Computed values

| compound | system | method | remark | result |
|---|---|---|---|---|
| a-InGaZnO (In:Ga:Zn = 1:4:1) | 13 O atoms (those within 4 Å of the defect) at an O vacancy (charge 0; the missing O was bonded to 2 Ga and 1 Zn; nearest metals Ga at 1.6 Å, Zn at 1.7 Å, Ga at 2.2 Å, Ga at 2.6 Å and In at 3.3 Å) | r2SCAN | not checked against measurements; a learned potential made the glass | mean initial-state O 1s binding-energy shift (relative to the same atoms without the defect) 0.06 eV |
| amorphous ternary oxide containing indium and zinc in a mole ratio of 1 to 5 | 11 non-hydroxyl O atoms (those within 4 Å of the defect) at interstitial H (charge +1; as a hydroxyl; nearest metals Zn at 2.4 Å, Zn at 2.4 Å, Zn at 2.5 Å, In at 2.7 Å and Zn at 2.7 Å) | r2SCAN | not checked against measurements; a learned potential made the glass; without the cell's charged background, about 0.2 eV higher per unit of positive charge | mean initial-state O 1s binding-energy shift (relative to the same atoms without the defect) 0.18 eV |
| amorphous ternary oxide containing indium and zinc in a mole ratio of 1 to 2 | 84 O atoms, no defects, quench #4 | r2SCAN | not checked against measurements; a learned potential made the glass | mean initial-state O 1s binding-energy shift (of the 6 bonded to 4 Zn, relative to the mean of all) 0.10 eV |
| amorphous ternary oxide containing gallium and zinc in a mole ratio of 2 to 1 | 11 O atoms (those within 4 Å of the defect) at an O vacancy (charge +2; the missing O was bonded to 3 Ga; nearest metals Ga at 2.1 Å, Ga at 2.1 Å, Ga at 2.6 Å, Ga at 2.8 Å and Zn at 2.9 Å) | r2SCAN | not checked against measurements; a learned potential made the glass; without the cell's charged background, about 0.2 eV higher per unit of positive charge | mean initial-state O 1s binding-energy shift (relative to the same atoms without the defect) 0.23 eV |
| a-InGaZnO (In:Ga:Zn = 4:1:1) | 11 O atoms (those within 4 Å of the defect) at interstitial H (charge -1; as H on metal; nearest metals Ga at 1.6 Å, Zn at 1.8 Å, In at 2.5 Å, Zn at 2.7 Å and Ga at 3.1 Å) | r2SCAN | not checked against measurements; a learned potential made the glass; usually not the lowest form at this charge; includes a lasting rearrangement of the glass; without the cell's charged background, about 0.2 eV higher per unit of positive charge | mean initial-state O 1s binding-energy shift (relative to the same atoms without the defect) 0.06 eV |
| amorphous ternary oxide containing indium and zinc in a mole ratio of 1 to 3 | 13 non-hydroxyl O atoms (those within 4 Å of the defect) at interstitial H (charge +1; as a hydroxyl; nearest metals Zn at 2.3 Å, Zn at 2.4 Å, Zn at 2.5 Å, Zn at 2.8 Å and In at 3.3 Å) | r2SCAN | not checked against measurements; a learned potential made the glass; includes a lasting rearrangement of the glass; without the cell's charged background, about 0.2 eV higher per unit of positive charge | mean initial-state O 1s binding-energy shift (relative to the same atoms without the defect) 0.09 eV |
| a-InGaZnO (In:Ga:Zn = 3:2:1) | 12 O atoms (those within 4 Å of the defect) at an O vacancy holding one H (charge -1; as H on metal; the missing O was bonded to 2 In and 2 Ga; nearest metals Ga at 1.6 Å, In at 2.1 Å, Ga at 2.2 Å, In at 2.8 Å and Zn at 3.4 Å) | r2SCAN | not checked against measurements; a learned potential made the glass; it may ionize in a larger cell; metals trap two of the electrons, and in HSE06 such forms are almost never as stable as charge +1; without the cell's charged background, about 0.2 eV higher per unit of positive charge | mean initial-state O 1s binding-energy shift (relative to the same atoms without the defect) -0.07 eV |
| a-InGaZnO (In:Ga:Zn = 5:1:6) | 12 O atoms (those within 4 Å of the defect) at an O vacancy holding one H (charge -1; as H on metal; the missing O was bonded to 3 In and 1 Zn; nearest metals Zn at 1.7 Å, In at 1.9 Å, In at 2.7 Å, Zn at 3.1 Å and In at 3.2 Å) | r2SCAN | not checked against measurements; a learned potential made the glass; metals trap two of the electrons, and in HSE06 such forms are almost never as stable as charge +1; without the cell's charged background, about 0.2 eV higher per unit of positive charge | mean initial-state O 1s binding-energy shift (relative to the same atoms without the defect) -0.09 eV |
| a-InGaZnO (In:Ga:Zn = 10:1:1) | 12 O atoms (those within 4 Å of the defect) at an O vacancy (charge 0; the missing O was bonded to 2 In and 1 Ga; nearest metals Ga at 1.5 Å, In at 1.6 Å, In at 2.3 Å, In at 3.2 Å and In at 3.5 Å) | r2SCAN | not checked against measurements; a learned potential made the glass | mean initial-state O 1s binding-energy shift (relative to the same atoms without the defect) 0.15 eV |
| amorphous ternary oxide containing gallium and zinc in a mole ratio of 5 to 1 | 11 O atoms (those within 4 Å of the defect) at an O vacancy (charge +2; the missing O was bonded to 3 Ga; nearest metals Ga at 2.0 Å, Ga at 2.1 Å, Ga at 2.7 Å, Ga at 2.7 Å and Zn at 3.2 Å) | r2SCAN | not checked against measurements; a learned potential made the glass; without the cell's charged background, about 0.2 eV higher per unit of positive charge | mean initial-state O 1s binding-energy shift (relative to the same atoms without the defect) 0.28 eV |
| amorphous ternary oxide containing indium and zinc in a mole ratio of 5 to 1 | 12 non-hydroxyl O atoms (those within 4 Å of the defect) at interstitial H (charge +1; as a hydroxyl; nearest metals Zn at 2.4 Å, In at 2.6 Å, Zn at 2.7 Å, In at 2.7 Å and In at 2.8 Å) | r2SCAN | not checked against measurements; a learned potential made the glass; without the cell's charged background, about 0.2 eV higher per unit of positive charge | mean initial-state O 1s binding-energy shift (relative to the same atoms without the defect) 0.11 eV |
| amorphous ternary oxide containing indium and gallium in a mole ratio of 1 to 1 | 14 O atoms (those within 4 Å of the defect) at an O vacancy holding one H (charge -1; as H on metal; the missing O was bonded to 3 In and 1 Ga; nearest metals Ga at 1.5 Å, In at 2.4 Å, In at 2.4 Å, In at 2.5 Å and Ga at 3.6 Å) | r2SCAN | not checked against measurements; a learned potential made the glass; it may ionize in a larger cell; metals trap two of the electrons, and in HSE06 such forms are almost never as stable as charge +1; without the cell's charged background, about 0.2 eV higher per unit of positive charge | mean initial-state O 1s binding-energy shift (relative to the same atoms without the defect) -0.18 eV |
| amorphous ternary oxide containing gallium and zinc in a mole ratio of 1 to 1 | 10 non-hydroxyl O atoms (those within 4 Å of the defect) at interstitial H (charge +1; as a hydroxyl; nearest metals Zn at 2.3 Å, Zn at 2.3 Å, Ga at 2.4 Å, Zn at 2.5 Å and Ga at 3.0 Å) | r2SCAN | not checked against measurements; a learned potential made the glass; without the cell's charged background, about 0.2 eV higher per unit of positive charge | mean initial-state O 1s binding-energy shift (relative to the same atoms without the defect) 0.22 eV |
| amorphous ternary oxide containing indium and gallium in a mole ratio of 3 to 1 | 11 O atoms (those within 4 Å of the defect) at an O vacancy (charge +2; the missing O was bonded to 3 In and 1 Ga; nearest metals Ga at 2.0 Å, In at 2.3 Å, In at 2.7 Å, In at 2.8 Å and In at 3.1 Å) | r2SCAN | not checked against measurements; a learned potential made the glass; without the cell's charged background, about 0.2 eV higher per unit of positive charge | mean initial-state O 1s binding-energy shift (relative to the same atoms without the defect) 0.29 eV |
| amorphous Ga2O3 (a-Ga2O3) | 16 O atoms (those within 4 Å of the defect) at an O vacancy holding one H (charge -1; as H on metal; the missing O was bonded to 3 Ga; nearest metals Ga at 1.4 Å, Ga at 1.7 Å, Ga at 2.1 Å, Ga at 3.1 Å and Ga at 3.5 Å) | r2SCAN | not checked against measurements; a learned potential made the glass; metals trap two of the electrons; without the cell's charged background, about 0.2 eV higher per unit of positive charge | mean initial-state O 1s binding-energy shift (relative to the same atoms without the defect) -0.20 eV |
| a-InGaZnO (In:Ga:Zn = 5:1:3) | 12 O atoms (those within 4 Å of the defect) at an O vacancy (charge +2; the missing O was bonded to 2 In and 2 Zn; nearest metals Zn at 2.4 Å, In at 2.6 Å, Zn at 2.6 Å, In at 2.7 Å and In at 3.3 Å) | r2SCAN | not checked against measurements; a learned potential made the glass; includes a lasting rearrangement of the glass; without the cell's charged background, about 0.2 eV higher per unit of positive charge | mean initial-state O 1s binding-energy shift (relative to the same atoms without the defect) 0.02 eV |
| a-InGaZnO (In:Ga:Zn = 1:3:6) | 10 O atoms (those within 4 Å of the defect) at an O vacancy (charge 0; the missing O was bonded to 2 Ga and 1 Zn; nearest metals Ga at 1.5 Å, Ga at 1.6 Å, Zn at 2.4 Å, Ga at 3.3 Å and Zn at 3.5 Å) | r2SCAN | not checked against measurements; a learned potential made the glass | mean initial-state O 1s binding-energy shift (relative to the same atoms without the defect) 0.14 eV |
| amorphous In-Ga-Zn oxide (In:Ga:Zn = 3:1:1) | 14 O atoms (those within 4 Å of the defect) at an O vacancy holding one H (charge +1; as H on metal; the missing O was bonded to 1 In and 2 Ga; nearest metals Ga at 1.9 Å, Ga at 2.2 Å, In at 2.8 Å, In at 3.4 Å and In at 3.5 Å) | r2SCAN | not checked against measurements; a learned potential made the glass; without the cell's charged background, about 0.2 eV higher per unit of positive charge | mean initial-state O 1s binding-energy shift (relative to the same atoms without the defect) 0.11 eV |
| a-InGaZnO (In:Ga:Zn = 3:1:2) | 17 O atoms (those within 4 Å of the defect) at an O vacancy with one H 2.0 Å away (charge -1; as H on metal; the missing O was bonded to 3 In; the metals nearest to the vacant site are In at 1.7 Å, In at 1.7 Å, In at 2.2 Å, Ga at 3.6 Å and Ga at 3.6 Å) | r2SCAN | not checked against measurements; a learned potential made the glass; metals trap two of the electrons, and in HSE06 such forms are almost never as stable as charge +1; without the cell's charged background, about 0.2 eV higher per unit of positive charge | mean initial-state O 1s binding-energy shift (relative to the same atoms without the defect) -0.08 eV |
| a-Al2O3/a-InGa3Zn2O8 stack | model's 2 O atoms bonded to three Al and one Zn in the amorphous Al2O3 in a stack | PBEsol on HSE06 geometries | atoms' shifts narrowly missed their lab check; one small model of the interface | mean initial-state O 1s binding-energy shift (relative to the mean line inside the amorphous Al2O3) 0.66 eV; lowest initial-state O 1s binding-energy shift (relative to the mean line inside the amorphous Al2O3) 0.62 eV; highest initial-state O 1s binding-energy shift (relative to the mean line inside the amorphous Al2O3) 0.70 eV |
| a-InGaZnO (In:Ga:Zn = 1:3:2) | 11 non-hydroxyl O atoms (those within 4 Å of the defect) at interstitial H (charge +1; as a hydroxyl; nearest metals Zn at 2.4 Å, In at 2.5 Å, Zn at 2.6 Å, Ga at 2.8 Å and Zn at 3.5 Å) | r2SCAN | not checked against measurements; a learned potential made the glass; without the cell's charged background, about 0.2 eV higher per unit of positive charge | mean initial-state O 1s binding-energy shift (relative to the same atoms without the defect) 0.15 eV |
| a-InGaZnO (In:Ga:Zn = 4:2:3) | 17 O atoms (those within 4 Å of the defect) at an O vacancy holding one H (charge -1; as H on metal; the missing O was bonded to 2 In and 1 Ga; nearest metals In at 1.8 Å, In at 1.8 Å, Ga at 2.1 Å, In at 3.1 Å and Ga at 3.2 Å) | r2SCAN | not checked against measurements; a learned potential made the glass; it may ionize in a larger cell; metals trap two of the electrons, and in HSE06 such forms are almost never as stable as charge +1; without the cell's charged background, about 0.2 eV higher per unit of positive charge | mean initial-state O 1s binding-energy shift (relative to the same atoms without the defect) -0.03 eV |
| amorphous In-Ga-Zn oxide (In:Ga:Zn = 2:1:2) | 13 O atoms (those within 4 Å of the defect) at an O vacancy holding one H (charge -1; as H on metal; the missing O was bonded to 1 In, 1 Ga and 1 Zn; nearest metals Ga at 1.8 Å, Zn at 1.9 Å, Zn at 2.5 Å, In at 2.7 Å and Ga at 3.6 Å) | r2SCAN | not checked against measurements; a learned potential made the glass; it may ionize in a larger cell; metals trap two of the electrons, and in HSE06 such forms are almost never as stable as charge +1; without the cell's charged background, about 0.2 eV higher per unit of positive charge | mean initial-state O 1s binding-energy shift (relative to the same atoms without the defect) -0.23 eV |
| a-InGaZnO (In:Ga:Zn = 1:1:2) | 17 O atoms (those within 4 Å of the defect) at an O vacancy with one H 2.4 Å away (charge -1; as H on metal; the missing O was bonded to 1 In, 1 Ga and 2 Zn; the metals nearest to the vacant site are Zn at 1.5 Å, Zn at 1.6 Å, In at 2.0 Å, Ga at 3.0 Å and Ga at 3.6 Å) | r2SCAN | not checked against measurements; a learned potential made the glass; it may ionize in a larger cell; metals trap two of the electrons, and in HSE06 such forms are almost never as stable as charge +1; includes a lasting rearrangement of the glass; without the cell's charged background, about 0.2 eV higher per unit of positive charge | mean initial-state O 1s binding-energy shift (relative to the same atoms without the defect) -0.02 eV |